Computed values

When HfCdTlKS4 [I222] is calculated with TASK, the calculated VBM–CBM gap is 3.92 eV.

We ran HSEsol on Ga4Al3P2As5 [Imm2] (at 4 GPa) and found that its calculated VBM–CBM gap is 1.91 eV.

When BaNiGe2 [Cmcm] is calculated with SOGGA, the volume per atom is 20.7 A^3/atom.

When Bi2VZr3Nb3 [P-62m] is calculated with r2SCAN+SOC, the ΔE_f is -0.14 eV atom⁻¹.

We ran GGA-PBEsol on CsAsO2 [P3121] and found that its volume per atom is 21.2 A^3/atom.

When Sc2GeN [P63/mmc] is calculated with DFT-LDA, the density of states within about 0.2 eV of the Fermi energy is 0.301 states/eV per atom.

We ran GGA-PBEsol on Zn7S5SeTe [R3m] and found that its volume per atom is 17.1 A^3/atom.

We ran HSE06 hybrid DFT on SnGa2MgN4 [Fmm2] and found that its strong-absorption onset (α = 10 μm⁻¹) is 4.044 eV, its optical reflectivity at a wavelength of 589 nm is 15.59 %, its refractive index at a wavelength of 589 nm is 2.305, its extinction coefficient κ (λ = 589 nm) is 0.000, its refractive index at a wavelength of 193 nm is 2.659 and its extinction coefficient κ (λ = 193 nm) is 0.766.

We ran HSE06+D3 on C14H14N4O4 [P-1] (+4.5% biaxial strain parallel to (100), zero out-of-plane strain) and found that its calculated lowest direct bandgap is 3.246 eV.

When Y2Pd3ZnSi4 [P-4m2] (-1% biaxial strain in the (001) plane) is calculated with HSE06 hybrid DFT, the volume per atom is 17.0 A^3/atom.

When CaSc2FeO6 [R-3] is calculated with mTASK, the net spin moment is 0.40 μ_B/atom.

We ran HSE06 hybrid DFT on Co4Pt3Mn2 [C2/m] (-1.2% biaxial strain in the (001) plane) and found that its net spin moment is 1.86 μ_B/atom.